Relaxed structures from a DFT study of WBr5 adsorbed on Si-terminated tetragonal WSi2(112) precovered with 4.8 CH3 per nm²

They can include metastable forms and reference structures, such as a clean host or a free molecule. Learned potentials proposed many of the starting structures, and made any amorphous part.

A slab (Br5C6H18Si60W25, net moment 0.7 μB), relaxed in rev-vdW-DF2 with the first 48 atoms held:
114
Lattice="12.8777 0 0 -3.2607 9.6582 0 0 0 30" pbc="T T F"
Si 3.079 3.092 6
Si 9.518 3.092 6
Si -0.154 6.311 6
Si 6.285 6.311 6
Si 3.051 9.531 6
Si 9.49 9.531 6
Si 5.51 2.3 6.67
Si 11.949 2.3 6.67
Si 2.276 5.519 6.67
Si 8.715 5.519 6.67
Si -0.957 8.739 6.67
Si 5.482 8.739 6.67
W 1.479 1.485 7.321
W 7.918 1.485 7.321
W 4.685 4.705 7.321
W 11.124 4.705 7.321
W 1.451 7.924 7.321
W 7.89 7.924 7.321
Si 3.887 0.671 7.973
Si 10.326 0.671 7.973
Si 0.654 3.89 7.973
Si 7.093 3.89 7.973
Si 3.86 7.109 7.973
Si 10.299 7.109 7.973
Si 3.085 3.098 8.643
Si 9.524 3.098 8.643
Si -0.148 6.317 8.643
Si 6.29 6.317 8.643
Si 3.057 9.537 8.643
Si 9.496 9.537 8.643
W 5.493 2.283 9.294
W 11.932 2.283 9.294
W 2.26 5.503 9.294
W 8.699 5.503 9.294
W -0.973 8.722 9.294
W 5.465 8.722 9.294
Si 1.462 1.468 9.946
Si 7.901 1.468 9.946
Si 4.668 4.688 9.946
Si 11.107 4.688 9.946
Si 1.435 7.907 9.946
Si 7.874 7.907 9.946
Si 3.893 0.676 10.616
Si 10.332 0.676 10.616
Si 0.66 3.896 10.616
Si 7.099 3.896 10.616
Si 3.866 7.115 10.616
Si 10.304 7.115 10.616
W 3.062 3.085 11.296
W 9.522 3.103 11.264
W -0.135 6.314 11.291
W 6.262 6.311 11.268
W 3.048 9.53 11.296
W 9.51 9.54 11.256
Si 5.489 2.318 11.928
Si 11.926 2.304 11.887
Si 2.34 5.451 11.885
Si 8.718 5.513 11.893
Si -0.977 8.707 11.949
Si 5.458 8.713 11.916
Si 11.101 4.715 12.649
Si 1.378 8.117 12.565
Si 1.422 1.471 12.725
Si 7.95 1.542 12.669
Si 7.88 7.884 12.684
Si 4.638 4.714 12.794
W 10.348 0.673 13.09
W 7.119 3.937 13.119
W 0.549 3.89 13.249
W 10.285 7.109 13.168
W 3.886 0.723 13.276
W 3.904 7.148 13.298
Si 6.327 0.021 13.81
Si 1.247 6.256 13.833
Si 6.32 6.314 13.839
Si 9.327 9.511 13.826
Si 3.072 3.028 13.897
Si 9.412 3.057 13.903
Si 11.697 2.379 14.528
Si 5.766 8.786 14.486
Si 5.353 3.008 14.624
Si 8.663 5.634 14.553
Si -1.371 9.016 14.556
Si -0.915 5.936 14.685
H 0.844 3.8 15.286
C 1.898 3.372 15.371
Br 3.298 6.468 15.834
Br 4.583 0.025 15.942
H 1.739 2.407 15.871
H 2.389 4.083 16.044
W 3.834 8.961 16.027
C 11.735 2.101 16.419
C 8.583 5.458 16.446
C 5.099 3.323 16.481
C -1.621 9.087 16.459
H 11.591 1.028 16.617
H 5.121 4.418 16.612
C -0.897 5.643 16.562
H -2.655 8.754 16.647
Br 8.072 1.541 16.67
H 1.75 0.452 16.848
H -1.206 4.625 16.827
H 9.316 4.712 16.786
H 7.585 5.118 16.755
Br 6.21 8.034 16.84
H -0.216 2.433 16.908
H 10.886 2.62 16.887
H 4.149 2.932 16.869
H 0.124 5.804 16.945
H 8.805 6.416 16.941
H -0.934 8.445 17.024
H 5.921 2.888 17.063
H -1.57 6.344 17.072
Br 3.149 8.698 18.491

A slab (Br5C6H18Si60W25, net moment 0.6 μB), relaxed in rev-vdW-DF2 with the first 48 atoms held:
114
Lattice="12.8777 0 0 -3.2607 9.6582 0 0 0 30" pbc="T T F"
Si 3.079 3.092 6
Si 9.518 3.092 6
Si -0.154 6.311 6
Si 6.285 6.311 6
Si 3.051 9.531 6
Si 9.49 9.531 6
Si 5.51 2.3 6.67
Si 11.949 2.3 6.67
Si 2.276 5.519 6.67
Si 8.715 5.519 6.67
Si -0.957 8.739 6.67
Si 5.482 8.739 6.67
W 1.479 1.485 7.321
W 7.918 1.485 7.321
W 4.685 4.705 7.321
W 11.124 4.705 7.321
W 1.451 7.924 7.321
W 7.89 7.924 7.321
Si 3.887 0.671 7.973
Si 10.326 0.671 7.973
Si 0.654 3.89 7.973
Si 7.093 3.89 7.973
Si 3.86 7.109 7.973
Si 10.299 7.109 7.973
Si 3.085 3.098 8.643
Si 9.524 3.098 8.643
Si -0.148 6.317 8.643
Si 6.29 6.317 8.643
Si 3.057 9.537 8.643
Si 9.496 9.537 8.643
W 5.493 2.283 9.294
W 11.932 2.283 9.294
W 2.26 5.503 9.294
W 8.699 5.503 9.294
W -0.973 8.722 9.294
W 5.465 8.722 9.294
Si 1.462 1.468 9.946
Si 7.901 1.468 9.946
Si 4.668 4.688 9.946
Si 11.107 4.688 9.946
Si 1.435 7.907 9.946
Si 7.874 7.907 9.946
Si 3.893 0.676 10.616
Si 10.332 0.676 10.616
Si 0.66 3.896 10.616
Si 7.099 3.896 10.616
Si 3.866 7.115 10.616
Si 10.304 7.115 10.616
W 3.074 3.071 11.214
W 9.523 3.098 11.261
W -0.146 6.328 11.26
W 6.258 6.311 11.267
W 3.044 9.529 11.303
W 9.516 9.538 11.255
Si 5.451 2.311 11.948
Si 11.939 2.304 11.894
Si 2.347 5.408 11.893
Si 8.715 5.504 11.898
Si 5.468 8.721 11.919
Si -0.976 8.713 11.964
Si 11.13 4.715 12.639
Si 1.359 8.103 12.614
Si 1.499 1.532 12.695
Si 7.942 1.552 12.685
Si 7.885 7.886 12.719
Si 4.612 4.721 12.757
W 10.366 0.686 13.097
W 7.105 3.937 13.112
W 0.625 3.878 13.161
W 10.292 7.095 13.158
W 3.855 0.738 13.349
W 3.909 7.168 13.306
Si 6.329 0.042 13.819
Si 6.312 6.309 13.83
Si 9.368 9.533 13.807
Si 9.447 3.046 13.89
Si 1.341 6.181 13.883
Si 11.874 2.361 14.542
Si 2.604 2.896 14.525
Si 5.066 3.02 14.497
Si 8.681 5.612 14.548
Si 5.75 8.823 14.489
Si -0.868 5.909 14.646
Si -1.366 8.95 14.583
Br 3.277 6.398 15.802
Br 1.311 9.607 15.932
W 3.808 8.91 16.021
C 5.341 3.414 16.348
C 11.741 2.035 16.42
C 2.309 2.757 16.41
C 8.598 5.492 16.448
H 6.376 3.741 16.484
C -0.896 5.497 16.495
C -1.629 8.927 16.48
H 1.304 2.346 16.559
H -2.625 8.483 16.641
H 12.244 1.086 16.662
Br 7.977 1.489 16.717
H 10.678 1.905 16.676
H 4.666 4.227 16.651
H 11.262 4.695 16.701
H 2.31 3.769 16.845
H 9.062 4.554 16.79
H 0.102 5.162 16.815
H 7.554 5.494 16.788
Br 6.187 8.007 16.822
H 1.636 0.286 16.893
H 9.119 6.337 16.921
H 3.032 2.146 16.964
H 5.173 2.548 17
H -0.707 2.826 17.045
H -0.887 8.345 17.038
H -1.189 6.366 17.097
Br 3.107 8.583 18.477

A slab (Br5C6H18Si60W25, net moment 0.6 μB), relaxed in rev-vdW-DF2 with the first 48 atoms held:
114
Lattice="12.8777 0 0 -3.2607 9.6582 0 0 0 30" pbc="T T F"
Si 3.079 3.092 6
Si 9.518 3.092 6
Si -0.154 6.311 6
Si 6.285 6.311 6
Si 3.051 9.531 6
Si 9.49 9.531 6
Si 5.51 2.3 6.67
Si 11.949 2.3 6.67
Si 2.276 5.519 6.67
Si 8.715 5.519 6.67
Si -0.957 8.739 6.67
Si 5.482 8.739 6.67
W 1.479 1.485 7.321
W 7.918 1.485 7.321
W 4.685 4.705 7.321
W 11.124 4.705 7.321
W 1.451 7.924 7.321
W 7.89 7.924 7.321
Si 3.887 0.671 7.973
Si 10.326 0.671 7.973
Si 0.654 3.89 7.973
Si 7.093 3.89 7.973
Si 3.86 7.109 7.973
Si 10.299 7.109 7.973
Si 3.085 3.098 8.643
Si 9.524 3.098 8.643
Si -0.148 6.317 8.643
Si 6.29 6.317 8.643
Si 3.057 9.537 8.643
Si 9.496 9.537 8.643
W 5.493 2.283 9.294
W 11.932 2.283 9.294
W 2.26 5.503 9.294
W 8.699 5.503 9.294
W -0.973 8.722 9.294
W 5.465 8.722 9.294
Si 1.462 1.468 9.946
Si 7.901 1.468 9.946
Si 4.668 4.688 9.946
Si 11.107 4.688 9.946
Si 1.435 7.907 9.946
Si 7.874 7.907 9.946
Si 3.893 0.676 10.616
Si 10.332 0.676 10.616
Si 0.66 3.896 10.616
Si 7.099 3.896 10.616
Si 3.866 7.115 10.616
Si 10.304 7.115 10.616
W -0.157 6.305 11.24
W 3.065 3.108 11.305
W 9.533 3.093 11.265
W 6.286 6.306 11.264
W 3.042 9.531 11.273
W 9.501 9.541 11.256
Si 11.941 2.305 11.909
Si 2.261 5.484 11.916
Si 8.736 5.504 11.896
Si -0.968 8.716 11.921
Si 5.477 8.731 11.903
Si 5.493 2.289 12.025
Si 4.638 4.777 12.639
Si 1.363 7.994 12.644
Si 7.936 1.535 12.677
Si 11.134 4.717 12.673
Si 7.887 7.884 12.719
Si 1.414 1.474 12.759
W 10.354 0.659 13.113
W 7.129 3.964 13.133
W 10.319 7.106 13.147
W 3.837 0.672 13.203
W 3.892 7.174 13.173
W 0.598 3.918 13.252
Si 9.382 9.495 13.835
Si 2.993 9.565 13.773
Si 3.207 3.013 13.914
Si 9.398 3.034 13.924
Si 6.254 6.324 13.856
Si 1.723 6.247 14.239
Si 11.703 2.422 14.525
Si 8.653 5.694 14.537
Si 5.59 8.82 14.476
Si -1.19 8.873 14.533
Si -0.67 5.998 14.553
Si 5.366 3.671 14.82
H 0.878 3.678 15.261
C 1.975 3.358 15.354
Br 4.654 0.775 15.889
H 1.875 2.403 15.892
H 2.414 4.12 16.012
W 3.681 9.086 16.07
C 11.833 2.056 16.391
C -0.908 5.57 16.394
C 8.555 5.612 16.437
C -1.363 8.947 16.434
Br 8.075 1.678 16.477
H 11.116 4.884 16.469
H -0.126 1.492 16.606
C 5.118 4.17 16.631
Br 2.266 6.884 16.609
H 10.974 1.423 16.664
H 4.933 5.252 16.72
H -2.288 8.424 16.722
H 1.827 0.334 16.774
H 9 4.677 16.808
H -0.027 5.07 16.824
H 7.508 5.636 16.764
H 9.084 6.462 16.892
Br 5.88 7.963 16.936
H 11.825 2.954 17.022
H -1.131 6.449 17.01
H -0.507 8.499 16.958
H 4.284 3.625 17.093
H 6.037 3.914 17.179
Br 3.075 9.356 18.561

A slab (Br5C6H18Si60W25, net moment 0.5 μB), relaxed in rev-vdW-DF2 with the first 48 atoms held:
114
Lattice="12.8777 0 0 -3.2607 9.6582 0 0 0 30" pbc="T T F"
Si 3.079 3.092 6
Si 9.518 3.092 6
Si -0.154 6.311 6
Si 6.285 6.311 6
Si 3.051 9.531 6
Si 9.49 9.531 6
Si 5.51 2.3 6.67
Si 11.949 2.3 6.67
Si 2.276 5.519 6.67
Si 8.715 5.519 6.67
Si -0.957 8.739 6.67
Si 5.482 8.739 6.67
W 1.479 1.485 7.321
W 7.918 1.485 7.321
W 4.685 4.705 7.321
W 11.124 4.705 7.321
W 1.451 7.924 7.321
W 7.89 7.924 7.321
Si 3.887 0.671 7.973
Si 10.326 0.671 7.973
Si 0.654 3.89 7.973
Si 7.093 3.89 7.973
Si 3.86 7.109 7.973
Si 10.299 7.109 7.973
Si 3.085 3.098 8.643
Si 9.524 3.098 8.643
Si -0.148 6.317 8.643
Si 6.29 6.317 8.643
Si 3.057 9.537 8.643
Si 9.496 9.537 8.643
W 5.493 2.283 9.294
W 11.932 2.283 9.294
W 2.26 5.503 9.294
W 8.699 5.503 9.294
W -0.973 8.722 9.294
W 5.465 8.722 9.294
Si 1.462 1.468 9.946
Si 7.901 1.468 9.946
Si 4.668 4.688 9.946
Si 11.107 4.688 9.946
Si 1.435 7.907 9.946
Si 7.874 7.907 9.946
Si 3.893 0.676 10.616
Si 10.332 0.676 10.616
Si 0.66 3.896 10.616
Si 7.099 3.896 10.616
Si 3.866 7.115 10.616
Si 10.304 7.115 10.616
W 3.078 3.075 11.224
W -0.159 6.318 11.229
W 9.503 3.097 11.278
W 6.281 6.287 11.261
W 3.036 9.549 11.296
W 9.506 9.543 11.258
Si 5.498 2.259 11.916
Si 11.955 2.311 11.905
Si 2.259 5.475 11.887
Si 8.716 5.496 11.904
Si -0.955 8.71 11.937
Si 5.476 8.747 11.896
Si 4.592 4.827 12.637
Si 1.497 1.525 12.702
Si 7.93 1.531 12.722
Si 11.155 4.731 12.719
Si 1.364 7.938 12.742
Si 7.882 7.889 12.733
W 10.367 0.676 13.121
W 10.306 7.113 13.129
W 0.673 3.906 13.176
W 7.137 3.951 13.217
W 3.872 7.192 13.167
W 3.853 0.689 13.355
Si 6.251 6.335 13.846
Si 9.404 9.538 13.819
Si 3.047 9.57 13.823
Si 9.512 3.049 13.867
Si 4.828 3.003 14.117
Si 1.935 5.942 14.301
Si 5.646 8.737 14.444
Si 11.893 2.411 14.548
Si 8.671 5.746 14.537
Si -0.517 6.085 14.468
Si 2.513 2.865 14.61
Si -1.255 8.832 14.571
H 7.12 3.63 15.323
C 6.017 3.442 15.526
Br 4.624 0.184 16
H 5.638 4.331 16.053
W 3.757 8.75 16.062
H 6.098 2.574 16.197
C -0.731 5.641 16.316
C 11.795 2.155 16.432
C 8.625 5.507 16.43
C -1.648 8.829 16.448
C 2.493 2.781 16.52
H -1.759 5.314 16.505
H 11.239 1.231 16.646
H -0.049 4.828 16.596
Br 2.518 6.389 16.592
H -2.428 8.066 16.59
H 1.18 0.139 16.736
Br 8.255 1.24 16.656
H 9.22 4.622 16.707
H 7.604 5.346 16.796
H 2.305 1.772 16.909
H -0.083 2.093 16.88
H 11.263 2.991 16.911
H 3.459 3.112 16.93
H 1.718 3.457 16.908
H 9.038 6.385 16.946
Br 5.912 7.535 16.884
H -0.52 6.498 16.969
H -0.808 8.611 17.12
Br 3.123 8.857 18.57

A slab (Br5C6H18Si60W25, net moment 1.4 μB), relaxed in rev-vdW-DF2 with the first 48 atoms held:
114
Lattice="12.8777 0 0 -3.2607 9.6582 0 0 0 30" pbc="T T F"
Si 3.079 3.092 6
Si 9.518 3.092 6
Si -0.154 6.311 6
Si 6.285 6.311 6
Si 3.051 9.531 6
Si 9.49 9.531 6
Si 5.51 2.3 6.67
Si 11.949 2.3 6.67
Si 2.276 5.519 6.67
Si 8.715 5.519 6.67
Si -0.957 8.739 6.67
Si 5.482 8.739 6.67
W 1.479 1.485 7.321
W 7.918 1.485 7.321
W 4.685 4.705 7.321
W 11.124 4.705 7.321
W 1.451 7.924 7.321
W 7.89 7.924 7.321
Si 3.887 0.671 7.973
Si 10.326 0.671 7.973
Si 0.654 3.89 7.973
Si 7.093 3.89 7.973
Si 3.86 7.109 7.973
Si 10.299 7.109 7.973
Si 3.085 3.098 8.643
Si 9.524 3.098 8.643
Si -0.148 6.317 8.643
Si 6.29 6.317 8.643
Si 3.057 9.537 8.643
Si 9.496 9.537 8.643
W 5.493 2.283 9.294
W 11.932 2.283 9.294
W 2.26 5.503 9.294
W 8.699 5.503 9.294
W -0.973 8.722 9.294
W 5.465 8.722 9.294
Si 1.462 1.468 9.946
Si 7.901 1.468 9.946
Si 4.668 4.688 9.946
Si 11.107 4.688 9.946
Si 1.435 7.907 9.946
Si 7.874 7.907 9.946
Si 3.893 0.676 10.616
Si 10.332 0.676 10.616
Si 0.66 3.896 10.616
Si 7.099 3.896 10.616
Si 3.866 7.115 10.616
Si 10.304 7.115 10.616
W -0.148 6.318 11.249
W 3.085 3.098 11.263
W 9.525 3.1 11.252
W 6.292 6.321 11.257
W 3.057 9.539 11.252
W 9.498 9.541 11.263
Si 5.504 2.304 11.892
Si 11.953 2.299 11.897
Si 2.28 5.515 11.891
Si 8.716 5.522 11.887
Si -0.959 8.746 11.897
Si 5.482 8.743 11.888
Si 1.458 1.467 12.824
Si 7.887 1.458 12.791
Si 4.663 4.684 12.814
Si 11.095 4.677 12.782
Si 1.422 7.896 12.784
Si 7.867 7.904 12.798
W 10.341 0.693 13.138
W 0.671 3.915 13.148
W 7.117 3.913 13.13
W 3.88 7.134 13.132
W 10.319 7.126 13.136
W 3.911 0.687 13.151
Si -0.201 6.275 13.849
Si 3.058 3.07 13.885
Si 9.473 3.062 13.855
Si 6.252 6.278 13.867
Si 3.023 9.483 13.861
Si 9.453 9.499 13.88
Si 5.657 2.267 14.515
Si 11.91 2.422 14.534
Si 8.763 5.566 14.517
Si 2.251 5.658 14.515
Si -0.865 8.727 14.538
Si 5.535 8.781 14.52
C 5.879 2.209 16.395
C 11.738 2.41 16.425
C 8.754 5.549 16.415
C 2.174 5.88 16.395
C -0.894 8.542 16.428
C 5.518 8.757 16.418
H 6.96 2.116 16.592
H 2.051 6.958 16.591
H 10.761 2.002 16.723
H -1.271 7.548 16.712
H 8.474 0.087 16.798
H -1.035 3.434 16.82
H 7.989 4.869 16.819
H 9.744 5.234 16.783
H 8.566 6.568 16.789
H 4.834 7.993 16.815
H 6.537 8.556 16.788
H 0.117 8.68 16.842
H 5.351 1.366 16.863
H -0.35 1.795 16.883
H 5.531 3.145 16.86
H 1.34 5.331 16.856
H 3.114 5.554 16.865
H -1.546 9.303 16.881
Br 2.445 2.439 17.031
Br 4.311 4.332 19.267
W 2.529 2.575 19.445
Br 0.755 0.818 19.559
Br 4.05 1.143 20.63
Br 1.083 4.141 20.552

A slab (C6H18Si60W24), relaxed in rev-vdW-DF2 with the first 48 atoms held:
108
Lattice="12.8777 0 0 -3.2607 9.6582 0 0 0 30" pbc="T T F"
Si 3.079 3.092 6
Si 9.518 3.092 6
Si -0.154 6.311 6
Si 6.285 6.311 6
Si 3.051 9.531 6
Si 9.49 9.531 6
Si 5.51 2.3 6.67
Si 11.949 2.3 6.67
Si 2.276 5.519 6.67
Si 8.715 5.519 6.67
Si -0.957 8.739 6.67
Si 5.482 8.739 6.67
W 1.479 1.485 7.321
W 7.918 1.485 7.321
W 4.685 4.705 7.321
W 11.124 4.705 7.321
W 1.451 7.924 7.321
W 7.89 7.924 7.321
Si 3.887 0.671 7.973
Si 10.326 0.671 7.973
Si 0.654 3.89 7.973
Si 7.093 3.89 7.973
Si 3.86 7.109 7.973
Si 10.299 7.109 7.973
Si 3.085 3.098 8.643
Si 9.524 3.098 8.643
Si -0.148 6.317 8.643
Si 6.29 6.317 8.643
Si 3.057 9.537 8.643
Si 9.496 9.537 8.643
W 5.493 2.283 9.294
W 11.932 2.283 9.294
W 2.26 5.503 9.294
W 8.699 5.503 9.294
W -0.973 8.722 9.294
W 5.465 8.722 9.294
Si 1.462 1.468 9.946
Si 7.901 1.468 9.946
Si 4.668 4.688 9.946
Si 11.107 4.688 9.946
Si 1.435 7.907 9.946
Si 7.874 7.907 9.946
Si 3.893 0.676 10.616
Si 10.332 0.676 10.616
Si 0.66 3.896 10.616
Si 7.099 3.896 10.616
Si 3.866 7.115 10.616
Si 10.304 7.115 10.616
W 3.068 3.102 11.287
W 9.531 3.099 11.274
W -0.153 6.304 11.268
W 6.284 6.318 11.262
W 3.057 9.526 11.263
W 9.487 9.547 11.267
Si 5.511 2.318 11.884
Si 11.934 2.301 11.895
Si 2.321 5.443 11.878
Si 8.721 5.52 11.894
Si -0.98 8.711 11.916
Si 5.475 8.727 11.872
Si 1.393 8.057 12.544
Si 11.131 4.726 12.693
Si 7.882 7.893 12.75
Si 1.436 1.466 12.763
Si 7.889 1.476 12.773
Si 4.652 4.689 12.862
W 3.898 0.706 13.118
W 7.119 3.908 13.129
W 10.334 0.674 13.17
W 0.602 3.906 13.235
W 10.325 7.124 13.174
W 3.883 7.158 13.176
Si 3.198 2.982 13.893
Si 9.463 3.116 13.869
Si 6.264 6.268 13.854
Si 2.979 9.542 13.874
Si 9.439 9.509 13.861
Si 1.637 6.25 14.037
Si 5.49 8.794 14.341
Si 5.636 2.285 14.516
Si 11.78 2.39 14.53
Si 8.653 5.675 14.54
Si -1.04 8.953 14.519
Si -0.672 6.012 14.58
H 0.983 3.795 15.259
C 2.091 3.517 15.355
H 2.554 4.37 15.876
H 2.038 2.637 16.017
C 11.813 2.16 16.434
C 5.618 2.299 16.421
C 8.469 5.642 16.438
C -1.07 9.102 16.424
C -0.8 5.651 16.451
H -1.442 4.775 16.616
H 2.169 0.513 16.687
H 11.94 1.091 16.662
H 7.608 5.026 16.734
H 4.948 1.528 16.83
H 6.639 2.125 16.798
H 5.291 3.29 16.778
H 8.311 6.673 16.794
H -0.147 8.677 16.85
H 10.848 2.48 16.858
H -0.263 2.724 16.932
H 9.373 5.25 16.925
H 0.19 5.435 16.884
H -1.942 8.61 16.879
H -1.237 6.499 16.994
